DFT results

Formula	Case	Method	Remark	Result
regular silicon-silicon bond with extra fluorine close to the interface between SiO$_2$ and Si(001) (model 3)	Si side of interface 1, d = 1.6 Å	hybrid DFT (HSE06)	one site in one model; the passivant doesn't stay bonded at the defect; the defect moves or rebonds away from this site	net spin moment (charge state 0) 1 μB; length of the F atom's shortest bond, to Si (charge state 0) 1.592 Å; intrinsic atomic orbital (IAO) charge of the F atom (charge state 0) -0.54 e; largest Hirshfeld spin of one atom, on Si (charge state 0) 0.54 μB
single Au atom adsorbed on a free-standing 2H-WS$_2$ monolayer at +4% biaxial strain	-	hybrid DFT (HSE06)	such sites, shapes and spins missed their lab check	net spin moment (charge +1) 0.0 μB; distance from the Au atom to its nearest neighbour, S (charge +1) 2.26 Å; height of the Au atom above the sheet's outer atomic plane (charge +1) 2.18 Å; Bader charge of the Au atom (charge +1) 0.32 e; net spin moment (charge 0) 1 μB; distance from the Au atom to its nearest neighbour, S (charge 0) 2.39 Å
system of one O atom and a single unsupported 1H-MoS$_2$ sheet without defects	permeation TS	r2SCAN+rVV10	bonds of the sheet break open	net spin moment 0.00 μB
Se on Ge's site in free-standing monolayer GeSe (puckered)	-	hybrid DFT (HSE06)	the same atoms are lower as another defect; such sites, shapes and spins missed their lab check	net spin moment (charge +2) 0.0 μB; net spin moment (charge +1) 1 μB; net spin moment (charge 0) 0.0 μB; net spin moment (charge -1) 1 μB; net spin moment (charge -2) 0.0 μB
W_Ga-H complex near the a-HfO$_2$/a-InGa$_3$Zn$_2$O$_8$ interface	1.5 Å into the a-InGa$_3$Zn$_2$O$_8$ from interface 1	hybrid DFT (HSE06)	one site in one model	net spin moment (charge state +2) 0.00 μB
B interstitial inside the layer of free-standing monolayer 2H-MoSe$_2$	-	hybrid DFT (HSE06)	such sites, shapes and spins missed their lab check	net spin moment (charge +1) 0.0 μB; distance from the B atom to its nearest neighbour, Mo (charge +1) 1.97 Å; Bader charge of the B atom (charge +1) -0.02 e; net spin moment (charge 0) 1 μB; distance from the B atom to its nearest neighbour, Mo (charge 0) 2.03 Å; Bader charge of the B atom (charge 0) 0.01 e
O interstitial near the amorphous HfO$_2$/amorphous InGaZn$_4$O$_7$ interface	7.1 Å from interface 1 on the amorphous InGaZn$_4$O$_7$ side, bonds to 1 In, 1 O, 1 Zn in charge state 0 and to 1 Ga, 1 In, 1 Zn in charge state -2	hybrid DFT (HSE06)	one site in one model; the defect moves or rebonds away from this site	net spin moment (charge state -2) 0.00 μB; length of the O atom's shortest bond, to Zn (charge state -2) 1.906 Å; intrinsic atomic orbital (IAO) charge of the O atom (charge state -2) -0.99 e
O vacancy near the amorphous SiO$_2$/amorphous InGaZnO$_4$ interface (model 2)	z = 4.4 Å into a-InGaZnO$_4$ (z = 0 at interface 2), bonding neighbors: 1 Ga, 1 In, 1 Zn	hybrid DFT (HSE06)	one site in one model	net spin moment (charge state 0) 0.00 μB; shortest distance across the vacancy, Ga-Zn (charge state 0) 3.17 Å
Sn on Te's site in free-standing monolayer 2H-MoTe2	-	hybrid DFT (HSE06)	the spin is unsure; such sites, shapes and spins missed their lab check	net spin moment (charge 0) 2 μB
Ti atom adsorbed on the surface of a freestanding 1T-ZrSe$_2$ monolayer	-	hybrid DFT (HSE06)	such sites, shapes and spins missed their lab check	net spin moment (charge +2) 2 μB; distance from the Ti atom to its nearest neighbour, Se (charge +2) 2.48 Å; height of the Ti atom above the sheet's outer atomic plane (charge +2) 1.09 Å; Bader charge of the Ti atom (charge +2) 1.39 e; net spin moment (charge +1) 3 μB; distance from the Ti atom to its nearest neighbour, Se (charge +1) 2.46 Å
Ge_Ga-H complex near the a-Al$_2$O$_3$/a-InGa$_3$Zn$_2$O$_8$ interface	2.1 Å into the a-InGa$_3$Zn$_2$O$_8$ from interface 1	hybrid DFT (HSE06)	one site in one model	net spin moment (charge state 0) 0.00 μB
Te substitutional at the W site of freestanding single-layer 2H-WTe$_2$	-	hybrid DFT (HSE06)	such sites, shapes and spins missed their lab check	net spin moment (charge -1) 1 μB; net spin moment (charge -2) 0.0 μB